DFT results

We ran r²SCAN on intermetallic Fe₂Pd₃Cu (No. 123) and found that its mean interband ε″ (800–2500 nm) is 27.

We ran r²SCAN on lanthanum rhodium iridium germanide (La₂RhIrGe₄) (No. 38) and found that its hyperbolic bandwidth is 0.00 eV and its mean interband ε″ (800–2500 nm) is 23.